Simulation summary

1. amorphous InGaZnO4 with a surface OH density of 6.9 nm⁻², In atom (bonded to 3 N, and to O of the surface) of intact adsorbed In(NMe2)3, adsorbed at an areal density of 0.86/nm²: r2SCAN+rVV10 (remark: one small patch, and a learned potential made the glass; the surface is metastable, as it has a lower form) minimum In–N bond length 2.09 Å, maximum In–N bond length 2.22 Å, indium–oxygen bond distance to the surface 2.09 Å, height relative to the topmost heavy atom of the surface before adsorption 0.1 Å